First-principles data

## LaOCl/GeI2 vdW heterojunction
r²SCAN+rVV10 with HSE06 band edges results
remark: this method failed a lab check: barrier for holes
valence band offset of GeI2 with respect to LaOCl: 1.80 eV

## Sn(100)/CaO(001)
r²SCAN+rVV10 results
vertical distance across the interface: 2.95 Å